{"formula": "Bi2Te2S", "case": "two-dimensional structure, bilayer, 180° twist, Te on top of S", "xc": "r²SCAN+D3(BJ)", "CBM depth below vacuum [eV]": 4.47}
{"formula": "WSe2", "case": "two-dimensional structure", "xc": "r²SCAN", "CBM depth below vacuum [eV]": 3.55}
{"formula": "InS", "case": "two-dimensional structure, two monolayers stacked with a 180° twist, sulfur over hollow sites", "xc": "PBE+D3", "CBM depth below vacuum [eV]": 4.75}
{"formula": "Bi2Te3", "case": "two-dimensional structure, parallel-stacked bilayer, Te on top of Bi", "xc": "RPBE+D3", "CBM depth below vacuum [eV]": 4.18}
{"formula": "ordered In0.5Ga0.5S0.5Se0.5", "case": "two-dimensional structure, parallel-stacked bilayer, S on top of Se", "xc": "vdW-DF2", "remark": "doubtful", "CBM depth below vacuum [eV]": 4.36}
{"formula": "BiSbSe2Te", "case": "sheet, two layers, turned 180°, Se over Se", "xc": "PBEsol+D3", "CBM depth below vacuum [eV]": 4.80}
{"formula": "SiSSe", "case": "two-dimensional structure", "xc": "LDA", "remark": "doubtful", "CBM depth below vacuum [eV]": 5.48}
{"formula": "PbBr2", "case": "two-dimensional structure, 2L, parallel orientation, Br eclipsing Br", "xc": "optB88-vdW", "CBM depth below vacuum [eV]": 4.40}
{"formula": "GaS", "case": "sheet", "xc": "rev-vdW-DF2", "CBM depth below vacuum [eV]": 3.93}
{"formula": "SnS2", "case": "two-dimensional structure, 2L, θ = 0°, S aligned over a deeper S atom", "xc": "HSE", "CBM depth below vacuum [eV]": 4.97}
{"formula": "PbSe", "case": "sheet, two layers, turned 180°, Pb over a hollow", "xc": "r²SCAN", "remark": "doubtful", "CBM depth below vacuum [eV]": 5.81}
{"formula": "AsSbSe2Te", "case": "two-dimensional structure, 180°-twisted bilayer, Se-on-Se stacking", "xc": "r²SCAN", "remark": "doubtful", "CBM depth below vacuum [eV]": 4.94}
{"formula": "HfSTe", "case": "sheet, two layers, parallel, S over Hf", "xc": "r²SCAN", "CBM depth below vacuum [eV]": 5.24}
{"formula": "InSe", "case": "two-dimensional structure, bilayer, 0° twist, Se at the hollow site", "xc": "LDA", "CBM depth below vacuum [eV]": 4.70}
{"formula": "Ga2SeS", "case": "sheet", "xc": "PBEsol+D3", "remark": "doubtful", "CBM depth below vacuum [eV]": 3.46}
{"formula": "ordered GaTe0.5Se0.5", "case": "two-dimensional structure, bilayer, 180° twist, Se on top of Ga", "xc": "PBE+D3(BJ)", "remark": "doubtful", "CBM depth below vacuum [eV]": 3.86}
{"formula": "ordered In0.5Ga0.5Se0.5Te0.5", "case": "two-dimensional structure, bilayer, 180° twist, Se on top of Te", "xc": "PBE+D3(BJ)", "remark": "doubtful", "CBM depth below vacuum [eV]": 4.49}
{"formula": "Bi2Se3", "case": "two-dimensional structure, bilayer, 180° twist, Se on top of Bi", "xc": "PBE+D3(BJ)", "CBM depth below vacuum [eV]": 5.03}
{"formula": "PtS2", "case": "sheet, two layers, parallel, S over Pt", "xc": "MS2", "CBM depth below vacuum [eV]": 4.65}
{"formula": "HgGeSe2", "case": "two-dimensional structure, 2L, parallel orientation, Se eclipsing Se", "xc": "GGA-PBEsol", "remark": "doubtful: the smearing may have much effect on the result", "CBM depth below vacuum [eV]": 5.48}
{"formula": "ordered In0.5Ga0.5Se", "case": "two-dimensional structure, 180°-twisted bilayer, Se-on-Se stacking", "xc": "PBE+D3(BJ)", "remark": "doubtful", "CBM depth below vacuum [eV]": 4.64}
{"formula": "HfSe2", "case": "two-dimensional structure, 180°-twisted bilayer, Se-on-Se stacking", "xc": "LDA", "CBM depth below vacuum [eV]": 5.91}
{"formula": "WS2", "case": "two-dimensional structure, 2L, parallel orientation, S eclipsing S", "xc": "PBE+D3(BJ)", "CBM depth below vacuum [eV]": 3.86}
{"formula": "PtSSe", "case": "two-dimensional structure, parallel-stacked bilayer, Se on top of Pt", "xc": "LDA", "remark": "doubtful", "CBM depth below vacuum [eV]": 5.27}
{"formula": "MoTe2", "case": "sheet, two layers, parallel, Te over a hollow", "xc": "GGA-PBE", "remark": "doubtful", "CBM depth below vacuum [eV]": 3.73}
{"formula": "ordered InSe0.5S0.5", "case": "two-dimensional structure", "xc": "HSE06@PBE", "remark": "doubtful", "CBM depth below vacuum [eV]": 4.33}
{"formula": "ordered AlSe0.5S0.5", "case": "two-dimensional structure, bilayer, 180° twist, Se on top of S", "xc": "HSEsol", "remark": "doubtful", "CBM depth below vacuum [eV]": 4.01}
{"formula": "PtO2", "case": "sheet, two layers, turned 180°, O over a deeper O", "xc": "rSCAN", "CBM depth below vacuum [eV]": 5.64}
{"formula": "GeSb2S4", "case": "two-dimensional structure", "xc": "rev-vdW-DF2", "remark": "doubtful", "CBM depth below vacuum [eV]": 6.10}
{"formula": "MnBi2Te4", "case": "two-dimensional structure, 2L, θ = 0°, Te aligned over a deeper Te atom", "xc": "LDA", "CBM depth below vacuum [eV]": 4.52}
{"formula": "BeSiCS", "case": "sheet", "xc": "r²SCAN", "remark": "doubtful", "CBM depth below vacuum [eV]": 4.33}
{"formula": "MoSTe", "case": "sheet, two layers, turned 180°, S over a hollow", "xc": "HSEsol", "remark": "doubtful", "CBM depth below vacuum [eV]": 3.29}